DFT results

gas-phase dissociation TaF5(NCMe) → TaF4(NCMe) + F, NCMe: acetonitrile by ωB97M-V//ωB97X-D3(BJ) (remark: not checked against measurements) -> bond dissociation energy at 0 K 6.20 eV
the gas-phase dissociation FeCl(CO)2 → Fe(CO)2 + Cl by r2SCAN-D4//ωB97X-D3(BJ) (remark: not checked against measurements; the double hybrid and the other functionals disagree; a ground state's spin is unsure) -> bond dissociation energy at 0 K 4.38 eV
the gas-phase dissociation HfCl2(NH3) → HfCl(NH3) + Cl by CCSD(T)//ωB97X-D3(BJ) (remark: not checked against measurements) -> bond dissociation energy at 0 K 4.87 eV
the gas-phase dissociation SiH2Cl → SiHCl + H by ωB97M-V//ωB97X-D3(BJ) (remark: not checked against measurements) -> bond dissociation energy at 0 K 2.37 eV
gas-phase dissociation Ti(SiH3)(OMe)3 → Ti(SiH3)(OMe)2 + OCH3 by B2GP-PLYP-D3(BJ)//ωB97X-D3(BJ) (remark: not checked against measurements) -> bond dissociation energy at 0 K 4.55 eV
the gas-phase dissociation MoCp(allyl)(CO)2 → MoCp(allyl)(CO) + CO by B2GP-PLYP-D3(BJ)//ωB97X-D3(BJ) (remark: not checked against measurements; a ground state's spin is unsure) -> bond dissociation energy at 0 K 2.28 eV
unimolecular decomposition of NbH₂(g) to NbH(g) and H(g) by B2GP-PLYP-D3(BJ)//ωB97X-D3(BJ) (remark: not checked against measurements) -> bond dissociation energy at 0 K 2.65 eV
the gas-phase dissociation AsH2(NEtMe) → AsH2 + NEtMe by ωB97M-V//ωB97X-D3(BJ) (remark: not checked against measurements) -> bond dissociation energy at 0 K 2.20 eV
gas-phase dissociation CuCp(OH2) → CuCp + H2O by B2GP-PLYP-D3(BJ)//ωB97X-D3(BJ) (remark: not checked against measurements) -> bond dissociation energy at 0 K 0.87 eV
gas-phase W(CO)₄(N₂) fragmentation yielding W(CO)₄ and N₂ by B2GP-PLYP-D3(BJ)//ωB97X-D3(BJ) (remark: not checked against measurements) -> bond dissociation energy at 0 K 1.11 eV
gas-phase dissociation LaCl2(OiPr) → LaCl2 + OiPr by ωB97M-V//ωB97X-D3(BJ) (remark: not checked against measurements) -> bond dissociation energy at 0 K 5.12 eV
gas-phase dissociation AlCl2(StBu) → AlCl(StBu) + Cl by B2GP-PLYP-D3(BJ)//ωB97X-D3(BJ) (remark: not checked against measurements) -> bond dissociation energy at 0 K 4.93 eV
gas-phase dissociation Zn(acac)2 → Zn(acac) + acac, acac: acetylacetonato by B2GP-PLYP-D3(BJ)//ωB97X-D3(BJ) (remark: not checked against measurements) -> bond dissociation energy at 0 K 4.40 eV
the gas-phase dissociation BMe3(NH3) → BMe3 + NH3 by CCSD(T)//ωB97X-D3(BJ) (remark: not checked against measurements) -> bond dissociation energy at 0 K 0.57 eV
unimolecular decomposition of CH₂Cl(g) to CHCl(g) and H(g) by ωB97M-V//ωB97X-D3(BJ) (remark: not checked against measurements; a ground state's spin is unsure) -> bond dissociation energy at 0 K 4.30 eV
unimolecular decomposition of Ir(O)H₂(g) to IrH₂(g) and O(g) by PBE0-D3(BJ)//ωB97X-D3(BJ) (remark: not checked against measurements) -> bond dissociation energy at 0 K 4.47 eV
unimolecular decomposition of YCl₂I(g) to YCl₂(g) and I(g) by CCSD(T)//ωB97X-D3(BJ) (remark: not checked against measurements) -> bond dissociation energy at 0 K 3.82 eV
unimolecular decomposition of CHClI(g) to CHI(g) and Cl(g) by B2GP-PLYP-D3(BJ)//ωB97X-D3(BJ) (remark: not checked against measurements; a ground state's spin is unsure) -> bond dissociation energy at 0 K 3.73 eV
gas-phase dissociation TiF4(thf) → TiF4 + THF, thf: tetrahydrofuran by B2GP-PLYP-D3(BJ)//ωB97X-D3(BJ) (remark: not checked against measurements) -> bond dissociation energy at 0 K 0.78 eV
gas-phase dissociation InMe2(OH2) → InMe2 + H2O by B2GP-PLYP-D3(BJ)//ωB97X-D3(BJ) (remark: not checked against measurements) -> bond dissociation energy at 0 K 0.27 eV
gas-phase Ni(CO)₃(OH₂) fragmentation yielding Ni(CO)₃ and H₂O by ωB97M-V//ωB97X-D3(BJ) (remark: not checked against measurements) -> bond dissociation energy at 0 K 0.17 eV
the gas-phase dissociation CF3COOH → CF2C(O)OH + F, parent molecule: trifluoroacetic acid by PBE0-D3(BJ)//ωB97X-D3(BJ) (remark: not checked against measurements) -> bond dissociation energy at 0 K 4.81 eV
gas-phase IrI(CO)₃ fragmentation yielding IrI(CO)₂ and CO by ωB97M-V//ωB97X-D3(BJ) (remark: not checked against measurements) -> bond dissociation energy at 0 K 1.61 eV
gas-phase dissociation Co(EtCp)H → CoH + EtCp by B2GP-PLYP-D3(BJ)//ωB97X-D3(BJ) (remark: not checked against measurements; spin-contaminated; an electronic state is unsure) -> bond dissociation energy at 0 K 3.69 eV
gas-phase dissociation EtCHO → CH2CH2CHO + H, parent molecule: propanal by ωB97M-V//ωB97X-D3(BJ) (remark: not checked against measurements) -> bond dissociation energy at 0 K 4.30 eV
gas-phase WCl₅(SH) fragmentation yielding WCl₅ and SH by r2SCAN-D4//ωB97X-D3(BJ) (remark: not checked against measurements) -> bond dissociation energy at 0 K 1.60 eV
the gas-phase dissociation WCl2Br2 → WCl2Br + Br by B2GP-PLYP-D3(BJ)//ωB97X-D3(BJ) (remark: not checked against measurements) -> bond dissociation energy at 0 K 3.40 eV
gas-phase dissociation SiMe3(NHtBu) → SiMe3 + NHtBu by ωB97M-V//ωB97X-D3(BJ) (remark: not checked against measurements) -> bond dissociation energy at 0 K 4.45 eV
the gas-phase dissociation GeMe(OH)3 → Ge(OH)3 + CH3 by ωB97M-V//ωB97X-D3(BJ) (remark: not checked against measurements) -> bond dissociation energy at 0 K 3.47 eV
gas-phase dissociation AlMe2Cl → AlMe2 + Cl by B2GP-PLYP-D3(BJ)//ωB97X-D3(BJ) (remark: not checked against measurements) -> bond dissociation energy at 0 K 5.23 eV
the gas-phase dissociation Ge(OH)(OiPr) → Ge(OH) + OiPr by CCSD(T)//ωB97X-D3(BJ) (remark: not checked against measurements) -> bond dissociation energy at 0 K 4.17 eV
gas-phase dissociation SnPhCl3 → SnCl3 + Ph by r2SCAN-D4//ωB97X-D3(BJ) (remark: not checked against measurements) -> bond dissociation energy at 0 K 2.94 eV